| Crystal | Space group | Case | Functional | Remark | Result |
|---|---|---|---|---|---|
| gaseous Ta(NtBu)H3 | - | name: (tert-butylimido)trihydridotantalum | ωB97M-V//ωB97X-D3(BJ) | not checked against measurements | vertical ionization potential 9.54 eV; adiabatic IP (cation undergoes rearrangement) 8.01 eV; vertical EA 0.51 eV; adiabatic electron affinity 0.82 eV; first VDE of the corresponding monoanion 1.16 eV |
| β-Si3N4(0001) with 6.0 OH and 6.0 NH per nm², carrying the product of O-H* + MoO2(acac)2 → O-MoO2(acac)* + Hacac | - | reaction MoO2(acac)* + H2 → MoHO(OH)(acac)*, supercell area of 1.50 nm² | r2SCAN+rVV10 | the slab has a lower form | dTS(H–O) of the bond formed in the reaction 1.22 angstrom; dTS(Mo–H) of the bond formed in the reaction 1.89 angstrom; transition-state distance of the cleaved H-H bond 1.10 angstrom; lower bound on the imaginary frequency of the transition state 1463 1/cm |
| the aqueous cleavage of the Ti-N bond of Ti(NH2)3-NHTi(NH2)3 (a cluster model of a nitrogen-rich nitride of Ti) by F⁻ | - | 3 further explicit waters, etchant at 1 mol/L, a path on which the metal first binds the new group | ωB97M-V/SMD//B3LYP-D4 | this method missed its lab check; includes the metal's uptake of water; the metal may hold too few waters; forms with a further bridge, which can be much lower, were left out | Gibbs free energy of the reactant complex relative to the separated reactants at 25 °C -262.9 kJ mol⁻¹; G(TS1) − G(separated reactants) for Ti–F formation at 25 °C -249.8 kJ mol⁻¹; ΔG(INT) relative to isolated reactants (bond unbroken, new metal-bound group other than H₂O, T = 25 °C) -303.3 kJ mol⁻¹; G_rel of the product complex (25 °C, reference: infinitely separated reactants) -289.9 kJ mol⁻¹ |
| amorphous InGaZnO₄ | - | Zn atom (with a share of the trapped electrons; neighbours O at 1.99, 1.99 and 2.19 Å; nearest metal In at 2.55 Å; 1.61 Å from the defect) at an O vacancy holding one H (charge -1; as H on metal; the missing O was bonded to 3 In and 1 Zn; nearest metals Zn at 1.6 Å, In at 1.9 Å, In at 2.4 Å, In at 2.4 Å and Ga at 3.5 Å) | r2SCAN ΔSCF | not checked against measurements; a learned potential made the glass; metals trap two of the electrons, and in HSE06 such forms are almost never as stable as charge +1; without the cell's charged background, about 0.2 eV higher per unit of positive charge | XPS chemical shift ΔEb of the Zn 2p level relative to its mean in the defect-free film 0.33 eV |
| α-quartz SiO2(0001) with 9.7 geminal silanols per nm² | - | Al atom (bonded to 3 C, and to O of the surface) of intact adsorbed AlEt3, coverage 0.70 per nm² | HSE06 ΔSCF on r2SCAN+rVV10 geometries | its lab check passed, but had no case like this; its calibration, in a metal, may not carry over | Al 2p3/2 core ionization energy (relative to the vacuum level of the surface with no adsorbate, calibrated using one experimental peak) 77.62 eV |
| substitutional Br on one Al site 2.8 Å below the Al-terminated RuAl(100) surface | - | - | RPBE on rescaled rev-vdW-DF2 geometries | the same calculation in rev-vdW-DF2 missed its lab check on pure metals | substitution energy of Br for Al (Br referenced to gas-phase HBr minus ½ H₂, Al to solid Al) 5.06 eV; energy change on moving the impurity to this site from an equivalent site 5.8 Å below the surface 0.00 eV |
| gas-phase reaction WCl5 + cyclo[OSiH2OSiH2OSiH2] → W(OSiH2OSiH2OSiH2Cl)Cl4 | - | second reactant: a molecular model of a siloxane ring of three Si; surface modeled: silica | r2SCAN-D4//ωB97X-D3(BJ) | not checked against measurements; strong spin-orbit coupling is left out | doublet TS enthalpy relative to isolated reactants (T = 298 K) 38.7 kJ mol⁻¹ |
| CH₂C* dissociation to CHC* + H* at the (110) surface of molybdenum | - | - | optB88-vdW//rev-vdW-DF2 | not checked against measurements | surface reaction energy ΔE, each adsorbate in its own cell -0.90 eV |
| strontium aluminum silicide SrAlSi | P-6m2, #187 | - | RPBE | - | cell parameter a 4.298 angstrom; cell length c 4.825 angstrom |
| gaseous Al(EtCp)(CH3)2 | - | 10 Pa in a N₂ background of 100 Pa | unimolecular rate theory on r2SCAN-D4//PBE0-D3(BJ) | the same calculation in ωB97M-V missed its lab check on main-group rates | log₁₀ k_uni,tot (s⁻¹), upper bound for one-step decomposition at T = 100 °C -8.5; log₁₀ k_uni,tot (s⁻¹), upper bound for one-step decomposition at T = 200 °C -3.9; log₁₀ k_uni,tot (s⁻¹), upper bound for one-step decomposition at T = 300 °C -0.8; log₁₀ k_uni,tot (s⁻¹), upper bound for one-step decomposition at T = 400 °C 1.4; lower-limit temperature for total one-step unimolecular decomposition at 0.01 s⁻¹ 255 °C |
| 3C-SiC | F-43m, #216 | C self-interstitial, 3C polytype, charge 0, spin 1, about D2d symmetry, nucleus: Si with 4 C at 1.78 to 1.89 Å, 1.78 Å from the atom with the most spin, mean of 4 alike | DD-PBE0 on HSE06 geometries | the isotropic part lacks core polarization | ²⁹Si isotropic hyperfine coupling constant -49.4 MHz; anisotropic ²⁹Si hyperfine constant b (A∥ = a + 2b) -4.26 MHz |
| one ruthenium atom on an unsupported, defect-free monolayer of 1T-PtSe₂ | - | - | r2SCAN+rVV10 | not checked against measurements; may not be converged; a trap on the path costs more to leave | trans-sheet penetration energy barrier measured from the as-landed position 0.51 eV |
| free-standing (01-12)-cut membrane of corundum-structured Al₂O₃ (R-3c) comprising 3 cationic layers | - | hkl relative to a 4.8 Å × 4.8 Å × 13.0 Å cell, unpassivated | HSE06 on r2SCAN+rVV10 geometries | not checked against measurements; the k-mesh can miss a band edge | ionisation potential referenced to the higher of the two faces' vacuum levels 8.51 eV; lower of the two faces' vacuum levels minus the valence band edge energy 6.58 eV; electron affinity referenced to the higher of the slab's two vacuum levels 3.50 eV; electron affinity χ at the face with the lower vacuum level 1.58 eV; computed band gap (counting any surface states) 5.0 eV |
| gas-phase dissociative electron attachment e⁻ + PO(OMe)2 → P(OMe)2 + O⁻ | - | - | r2SCAN-D4//ωB97X-D3(BJ) | not checked against measurements | Eth (thermochemical, 0 K) 4.09 eV |
| bixbyite-In₂O₃(001)/a-Al₂O₃ heterostructure | - | Al atom (bonded to 4 O at 1.76 to 1.85 Å; 4.3 Å into the amorphous Al2O3 from the interface) in a stack | hybrid DFT (HSE06) | one small model of the interface | IAO-derived net atomic charge q(Al) in the ground state 1.36 e |
| gallium phosphide GaP | - | Sb atom occupying a P lattice site, N_defect = 1E+20 cm-3, zero defect charge | r2SCAN + T-matrix and Boltzmann transport | this method missed its lab check | phononic thermal conductivity kph at 200 K 60.2 W m⁻¹ K⁻¹; phononic thermal conductivity kph at 400 K 32.4 W m⁻¹ K⁻¹; phononic thermal conductivity kph at 600 K 22.8 W m⁻¹ K⁻¹ |
| monoclinic ZrO₂ | - | Zr self-interstitial, charge state +1, total spin 1/2, approximate point group C1 | DD-PBE0 on HSE06 geometries | - | sum of O atomic spin populations 0.25 electrons; sum of Zr atomic spin populations 0.75 electrons |
| the reaction CH2CO* → CH2C* + O* on Rh(111) | - | - | harmonic transition-state theory on RPBE//rev-vdW-DF2 | - | log10 of the rate constant of the forward reaction in s⁻¹ at 200 °C -1.6; log10 of the rate constant of the forward reaction in s⁻¹ at 300 °C 0.9; log10 of the rate constant of the forward reaction in s⁻¹ at 400 °C 2.7; log10 of the site-normalized backward rate constant in s⁻¹ at unit coverages, 300 °C -0.8; log10 of the reactive sticking probability at 300 °C -10.3 |
| gas-phase dissociative electron attachment e⁻ + Se(OEt) → Se + OEt⁻ | - | - | CCSD(T)//ωB97X-D3(BJ) | not checked against measurements | Eth (thermochemical, 0 K) 0.73 eV |
| zinc-blende InAs | F-43m | interstitial B | HSE06 + a hydrogenic model with r2SCAN's band mass | a lower state may be missing; spin-orbit coupling matters here, and is left out; this method missed its lab check | trap level Et − Ev (+/0) 0.43 eV; trap depth Ec − Et (+/0) 0.00 eV |
| F on O's site in amorphous In-Ga oxide (In:Ga = 1:5) | - | at an O site originally bonded to Ga at 1.83 Å, Ga at 1.95 Å, Ga at 1.95 Å, Fermi level at the conduction band minimum, against ½F2 and ½O2 | HISS | a learned potential made the glass; not checked against measurements; one site in one model | formation energy in charge state +1 -0.23 eV; formation energy in charge state -1 0.75 eV |
| SiCl₃N(CH₃)₂* → N(CH₃)₂* + SiCl₃* on Si-terminated CoSi₂(111) | - | - | harmonic transition-state theory on RPBE//rev-vdW-DF2 | only an estimate, as no saddle converged; the reactant is unbound in this method, so this means little | log10 of the rate constant of the forward reaction in s⁻¹ at 200 °C -6.3; log10 of the rate constant of the forward reaction in s⁻¹ at 300 °C -3.2; log10 of the rate constant of the forward reaction in s⁻¹ at 400 °C -1.0 |
| β-Ga₂O₃ | - | C atom occupying an O lattice site neighboring the Ga self-interstitial, +1 charge state, on 3-fold oxygen and 4-fold gallium sites, symmetry slightly lowered from Cs to C1 | DFT (r2SCAN) | - | average distance between the defect C atom and 2 neighboring Ga atoms 1.850 angstrom; total magnetic moment (spin contribution) 0 μB |
| In-Ga-Zn oxide (amorphous, 1:3:2 metal atomic ratio) | - | In atom (bonded to 5 O; 3.22 Å from the defect) at interstitial H (charge -1; as H on metal; nearest metals Zn at 1.7 Å, In at 1.8 Å, Ga at 2.8 Å, In at 3.2 Å and Zn at 3.2 Å) | DFT (r2SCAN) | such values missed their lab check, which had only other elements; a learned potential made the glass; the structure isn't a minimum in HSE06; usually not the lowest form at this charge | ¹¹⁵In quadrupole coupling C_Q (eQV_zz/h) 382 MHz; asymmetry parameter of the nuclear quadrupole interaction 0.30 |
| intermetallic K₆ZnBi₅ | Pmmn, #59 | DFT-r2SCAN optimised structure, a0 < c0 < b0 | LAK + Boltzmann transport with a constant mean free path | the same calculation in r2SCAN missed its lab check; without dispersion, so weakly bound layers or chains may lie too far apart; its Fermi surface is small, so slight doping could change this greatly; the mean Hall coefficient's sign depends on the scattering that is assumed; so anisotropic that a polycrystal's value can lie far from the mean; numerically unsure, as it hardly conducts in one direction | 1/(e·abs(mean RH)) at 295 K 0.430 ×10²² cm⁻³ |
| an isolated pair of neutral Mg and Sc atoms | - | lowest electronic state found | scalar-relativistic r2SCAN | - | HOMO level at 2.8 Å separation -3.17 eV |
| SiO₂ on the {0001} faces of 4H-SiC (structural model 4) | - | Si atom (bonded to 4 O at 1.59 to 1.63 Å; 4.7 Å into the amorphous SiO2 from the interface at the Si face (0001) of 4H-SiC) in a stack | HSE06 ΔSCF | atoms' shifts narrowly missed their lab check; one small model of the interface; the frozen core made Si's shifts 12% too large in test molecules; includes this model's interface dipole | ΔBE(Si 2p) vs. the 4H-SiC interior mean 2.59 eV |
| undercoordinated Si atom with three Si neighbours near the interface of a HfO₂/SiO₂ stack on Si(001) | - | 0.6 Å into the Si from interface 4, the lower (001) face of Si against SiO2, total charge 0, reaction: Si• + H2 → Si-H + H | r2SCAN+rVV10 | one path at one site in one model; the released atom ends up bonded, not free; an end point may not be fully relaxed; more than one step, with one saddle converged; the same calculation in HSE06 missed its lab check | activation energy of the forward reaction 0.99 eV |
| BaSn3 | P63/mmc | r2SCAN structure | PBEsol + Boltzmann transport with a constant mean free path | the same calculation in r2SCAN missed its lab check; so anisotropic that a polycrystal's value can lie far from the mean | 1/(e·abs(mean RH)) at 295 K 1.43 ×10²² cm⁻³ |
| one As atom in Cu(100) (substitutional site, top surface layer) | - | - | r2SCAN+rVV10 on rescaled rev-vdW-DF2 geometries | the same calculation in rev-vdW-DF2 missed its lab check on pure metals | ΔE_sub (As from AsH₃(g) − 3/2 H₂(g), Cu to Cu(s)) -1.62 eV; energy change on moving the impurity to this site from an equivalent site 5.4 Å below the surface -1.19 eV |
| 180° domain wall on the (10-10) plane in wurtzite Al₀.₈₃₃Ca₀.₀₈₃Si₀.₀₈₃N | - | IDB* zigzag wall, one random alloy configuration, 216-site supercell | r2SCAN+rVV10 | not checked against measurements | areal energy density of the domain wall 244 mJ/m²; mean Eb for domain wall motion by one step, wall kept flat 545 mJ/m² |
| CF₃CHO/Ir(211) | - | - | r2SCAN+rVV10//rev-vdW-DF2 | the same calculation in rev-vdW-DF2 missed its lab check | E_ads (negative if bound) -2.22 eV; formation energy (gas-phase reference states: H₂O, CH₄, HF, H₂) 2.95 eV |